Calculated properties

Formula  Symmetry  System  Method  Result
Sr2RuNbO6  P4/mbm  -  PBEsol  formation enthalpy -2.53 eV per atom
scandium iron silicide (Sc3Fe2Si3)  #63  -  PBE  D(E) averaged from about 0.4 eV below to about 0.4 eV above E_F 0.624 states/eV per atom
NbTiN2  P4/mmm  -  PBE  D(E) averaged from about 0.2 eV below to about 0.2 eV above E_F 0.455 states/eV per atom; average band velocity magnitude at E_F 8.045 10⁵ m/s
lutetium yttrium aluminum oxide (LuYAl2O6)  #44  -  AM05  electron band mass 0.78 m₀
InAl4As4Sb  #44  under uniaxial strain of -1.2% in the [100] direction  LDA  cell volume per atom 24.5 Å^3/atom
TaWN2  Pmm2  -  PBE  D(E) averaged from about 0.2 eV below to about 0.2 eV above E_F 0.403 states/eV per atom; average band velocity magnitude at E_F 5.036 10⁵ m/s; orientationally averaged unscreened plasma frequency 5.290 eV; bulk resistivity × MFP, directional mean 9.904 10⁻¹⁶ Ω m²
Zn5S3Te2  I-4m2  -  PET-OMat-S (machine-learned potential)  G_H 27.13 GPa; aggregate Young's modulus Y (VRH) 70.09 GPa; c11 101.8 GPa; c12 24.34 GPa; c13 44.32 GPa; c33 75.94 GPa
cadmium mercury zinc selenide (CdHgZnSe3)  #156  -  PBEsol  cell volume per atom 26.4 Å^3/atom